Computed values

Task: estimate the r2SCAN result for the (111) surface plane of Tl2SeCl6 (#225).
Answer: ionization potential (IP) 7.12 eV

Task: estimate the HSE06 result for Li2BaGeSe4 (#121).
Answer: volume per atom 25.8 A^3/atom

Task: estimate the HSE06, on the structure from r2SCAN+U, of the electrons alone, at long wavelengths result for monoclinic divanadium trioxide.
Answer: optical birefringence 0.138 and optical index n 2.387

Task: estimate the r2SCAN result for HoIrSi3 (I4mm) (remark: 4f moments left out).
Answer: total magnetic moment per atom 0.00 Bohr magnetons per atom

Q: What does r2SCAN+D4 give for ThH2I2 (R-3m)?
A: The heat of formation is -1.09 eV atom⁻¹.

Task: estimate the r2SCAN with the coupling to phonons result for Zr3AlC4 (#221).
Answer: r2SCAN electronic specific heat coefficient γ, including any spin-orbit correction 11.06 mJ/(mol K²)

Q: What does r2SCAN+rVV10 give for In2TeS4 (#87)?
A: The bulk modulus K is 27 GPa.

Q: What does r2SCAN+rVV10 give for ordered CdSe0.8S0.2 (#156)?
A: The theoretical density is 5.45 g/cm3, the E_compound − E_competing phases is 5 meV per atom and the atomisation energy per atom is 2.79 eV atom⁻¹.

Q: What does r2SCAN give for La5Cu2Au3Al15 (#107)?
A: The theoretical density is 5.93 g/cm3, the E_compound − E_competing phases is 1 meV per atom, the atomisation energy per atom is 4.30 eV atom⁻¹ and the electronic density of states at the Fermi level N(EF) is 0.25 per eV per atom.

Task: estimate the HSEsol result for InAlSb2 (P-4m2).
Answer: total magnetic moment per atom 0.00 Bohr magnetons per atom

Task: estimate the r2SCAN result for BaCa2MgSi2O8 (#147).
Answer: κ_lat along the a axis at 300 K from the phonon Boltzmann equation in r2SCAN 3.11 W m-1 K-1, lattice thermal conductivity along the b axis at 300 K (BTE, r2SCAN) 3.11 W m-1 K-1, c-axis lattice thermal conductivity at 300 K from the Boltzmann transport equation with r2SCAN 3.67 W m-1 K-1, phonon mean free path at 50% cumulative lattice thermal conductivity at 300 K (BTE, r2SCAN) 10.8 nm, Tr(κL)/3 of the isotopically pure material at 300 K (BTE, r2SCAN functional) 3.33 W m-1 K-1 and four-phonon scattering rate of heat-carrying phonons normalized to their total rate at 300 K (Boltzmann equation, r2SCAN functional) 14.7 %

Task: estimate the HSE06 result for In2GeSe (#122).
Answer: computed E_gap 0.42 eV

Task: estimate the r2SCAN result for the (001) surface of Ca3Ga2Sn2GeO12 (I41/acd) (remark: may be polar).
Answer: surface energy γ 1.72 J/m^2

Q: What does a photodiode's simulation (drift-diffusion, with HSE06's gap and AMSET on r2SCAN's bands) give for stannite Cu2ZnSiTe4 (I-42m)?
A: The photodetector bandwidth is 42.24 GHz, the bandwidth-efficiency product is 42.24 GHz and the photodiode saturation current density is 3079.1 A/cm².

Q: What does r2SCAN+rVV10 give for Nd5AsTe4 (#139) (remark: 4f moments left out)?
A: The total magnetic moment per atom is 0.00 Bohr magnetons per atom.

Task: estimate the PBEsol result for zinc-blende MnN (F-43m).
Answer: total magnetic moment per atom 0.00 Bohr magnetons per atom

Task: estimate the r2SCAN result for YPt2Zn4 (#139).
Answer: total magnetic moment per atom 0.00 Bohr magnetons per atom

Q: What does HSE06 give for Zn2TaN3 (#36)?
A: The ion-clamped dielectric constant is 5.84, the lowest optical phonon frequency at Γ is 100 cm^-1 and the frequency of the highest optical mode at the Γ point (LO–TO splitting included) is 868 cm^-1.

Task: estimate the r2SCAN result for the (021) surface plane of C49 zirconium disilicide.
Answer: vacuum work function 4.82 eV
Measurements on ZrSi2 (Cmcm) find a work function of 3.95 eV.

Task: estimate the derived from HSE06+D3, and from the Bethe-Salpeter equation (on r2SCAN's bands, from G0W0's gap), with any spin-orbit correction result for SmAlH6 (#166).
Answer: first bright exciton energy with spin-orbit correction 4.37 eV

Task: estimate the DD-r2SCANH with spin-orbit coupling result for Ag2MgGeO4 (#7).
Answer: DD-r²SCANH direct–fundamental gap difference Eg,dir − Eg 0.12 eV

Task: estimate the HSE06 result for Na2Cu2HfS4 (#12).
Answer: heat of formation -1.19 eV atom⁻¹

Task: estimate the r2SCAN result for Hf4NiP (P4/mcc).
Answer: shear modulus 69 GPa and Young's modulus (Y) 179 GPa

Q: What does r2SCAN+rVV10 give for RbCaCl3 (R-3c)?
A: The volume per atom is 29.7 A^3/atom.